compound & space group & theory & bulk modulus [GPa] \\
\hline
ordered PbTe$_{0.25}$S$_{0.75}$ & #221 & PBEsol & 55 \\
Co$_{3}$Ti$_{3}$GeSi$_{2}$ & #189 & PET-OMat-S (machine-learned potential) & 171 \\
ordered In$_{0.5}$Al$_{1.5}$BP$_{3}$ & #8 & PET-OMat-S (machine-learned potential) & 92 \\
RuGe & #221 & AM05 & 245 \\
YLaBe$_{3}$As$_{4}$ & #187 & MACE-MPA-0 (machine-learned potential) & 60 \\
ordered In$_{0.5}$Al$_{0.25}$Ga$_{0.25}$As$_{0.75}$Sb$_{0.25}$ & #6 & LDA & 61 \\
Hf3S4 & C2/m & PET-MAD-S 1.6 (machine-learned potential) & 101 \\
TiAl$_{2}$BaO$_{6}$ & #148 & PBE & 109 \\
ordered Sc$_{0.5}$Ga$_{0.5}$N & #156 & r2SCAN+D3(BJ) & 165 \\
Al$_{2}$ScGa$_{3}$N$_{6}$ & #157 & PBE & 172 \\
Hf$_{2}$AlCuO$_{6}$ & #146 & PBE & 169 \\
Ge$_{3}$C & #156 & PBEsol & 94 \\
SnCoNa$_{2}$O$_{4}$ & #12 & CHGNet 0.3.0 (machine-learned potential) & 74 \\
Cs2MnH6 & Fm-3m & PBE & 11 \\
ordered Mg$_{0.5}$Zn$_{0.5}$Se & #156 & PBEsol & 55 \\
IrMnGe$_{2}$ & #191 & MACE-MPA-0 (machine-learned potential) & 136 \\